[B3LYP-D4/C-PCM with no outer waters] monocation [Ni(C₅H₁₀NO₂S)(H₂O)₃]⁺ in water solution, octahedral, triplet, ligand bound by 1 amine N, 1 carboxyl O and 1 thioether S; ligand, in any protonation state: L-methioninate: oxygen–hydrogen bond length for the most positive hydrogen = 0.971 Å, ZPE = 608.2 kJ/mol, coordination number of the Ni center = 6
[B3LYP-D4/C-PCM with no outer waters] monocation [Sr(OH)(H₂O)₇]⁺ in water solution, distorted square antiprismatic, singlet: oxygen–hydrogen bond length for the most positive hydrogen = 0.970 Å, ZPE = 459.5 kJ/mol, coordination number of the Sr center = 8
[B3LYP-D4/C-PCM with no outer waters] aqueous [Hf(C6H5O7)(OH)2(H2O)2]⁻, capped octahedral, singlet, ligand bound by 1 alcohol O and 2 carboxyl O, protonated at carboxyl O; ligand, in any protonation state: citrate: oxygen–hydrogen bond length for the most positive hydrogen = 0.971 Å, ZPE = 502.4 kJ/mol, coordination number of the Hf center = 7
[B3LYP-D4/C-PCM with no outer waters] monocation [Pb(CH₂N₅)(H₂O)₄]⁺ in water solution, roughly square pyramidal, singlet, ligand bound by 1 ring N; ligand, in any protonation state: 5-aminotetrazolate: oxygen–hydrogen bond length for the most positive hydrogen = 0.971 Å, ZPE = 389.2 kJ/mol, coordination number of the Pb center = 5